Computed values

formula; space group; case; method; result
Ca₃GeS₄; No. 25; S-site P (PS) (next to 2 Ca and 4 Ge), sublattice concentration 1/16; r2SCAN; "lattice constant a 3.989 Å; lattice parameter b 11.37 Å; c 4.012 Å; average of the 6 shortest interatomic distances from the doping site 2.721 Å; relative variation of the volume per atom 0.049 %"
Al₄In₂N₅As; No. 156; In-site Ga (GaIn) (site 1 of 2), sublattice concentration 1/6; r2SCAN; "lattice constant a 3.345 Å; c 16.80 Å; average of the 4 shortest interatomic distances from the doping site 1.955 Å; relative variation of the volume per atom -1.916 %"